Simulation summary

crystal; space group; system; theory; remark; result
FeSi-type osmium monosilicide; -; -; GGA-PBEsol; without LO-TO splitting; maximum zone-center phonon frequency (no LO-TO splitting) 479 cm-1
GeSi5C5Sn; R3, #146; -1% biaxial strain parallel to (0001); GGA-PBE; -; "direction-averaged hole mass m_h (harmonic mean) 0.586 m₀; ΔE vs. the undeformed cell 3.653 meV/atom; average of the two in-plane principal stresses (tension taken as positive) -4.544 GPa"
In2Bi; P6/mmm; -; RPBE+SOC; -; average Fermi velocity 7.373 10⁵ m/s
PbFCl-type zirconium oxide sulfide; -; -; r²SCAN; -; calculated min. direct gap 1.188 eV
IrRh2Al3; C2/m, #12; -1.2% biaxial strain parallel to (001); GGA-PBEsol; -; "unit cell dimension a 8.332 Å; b lattice parameter 5.879 Å; c lattice constant 6.709 Å; D_calc 10.19 g/cm^3; nearest-neighbor distance averaged over all atoms 2.548 Å; smallest first-neighbour distance of rhodium 2.548 Å"
IrPtCoAl3; P4mm, #99; +0.8% [100] uniaxial strain; GGA-PBEsol; -; calculated electronic band gap 0.00 eV
cubic SnTiO3; Pm-3m, #221; cell parameters taken from PbTiO3; HSE; -; calculated min. direct gap 2.086 eV
TaMo3S8; P-6m2, #187; -1.5% biaxial strain parallel to (0001); r2SCAN+D3(BJ); -; "unit cell dimension a 3.161 Å; c lattice constant 24.70 Å; D_calc 5.635 g/cm^3; nearest-neighbor distance averaged over all atoms 2.406 Å; smallest first-neighbour distance of tantalum 2.429 Å; maximum first-shell bond length around tantalum 2.429 Å"
NiFe2; Fm-3m, #225; -; GGA-PBE; -; "average DOS within approximately ±0.2 eV of the Fermi level 1.055 states/eV per atom; spin polarization ratio near the Fermi energy -75.22 %; max. atomic spin moment m_s 2.870 μ_B"
ordered GeS0.5Se0.5; P2_1/m, #11; -; rev-vdW-DF2; -; direction-averaged hole mass m_h (harmonic mean) 0.469 m₀
stannic sulfide; -; two-dimensional crystal, in-plane strain: +1%, biaxial; GGA-PBE; -; calculated min. direct gap 1.805 eV
Ge3C; P3m1, #156; shear strain of +2.25% between the [11-20] and [1-100] directions; GGA-PBE; -; "average DOS within approximately ±0.2 eV of the Fermi level 0.141 states/eV per atom; ΔE vs. the undeformed cell 1.236 meV/atom; τ_shear 1.036 GPa"
TiSnS4; I-4, #82; +3% axial strain along [001] at fixed cross-section; LDA; -; "nearest-neighbor distance averaged over all atoms 2.277 Å; smallest first-neighbour distance of sulfur 2.251 Å; maximum first-shell bond length around sulfur 2.408 Å"
ZnHfO3; R3c, #161; -; GGA-PBEsol; -; "unit cell dimension a 5.264 Å; c lattice constant 14.27 Å; D_calc 8.492 g/cm^3; nearest-neighbor distance averaged over all atoms 2.003 Å"
ZnSiSe3; Cm, #8; pressure: 0.5 GPa; rVV10; -; "maximum first-shell bond length around silicon 2.533 Å; volume change -2.047 %"
ReMn2Cu3Al6; C2/m, #12; -; GGA-PBE; -; "average DOS within approximately ±0.4 eV of the Fermi level 0.482 states/eV per atom; spin polarization ratio near the Fermi energy -23.49 %; max. atomic spin moment m_s 2.405 μ_B"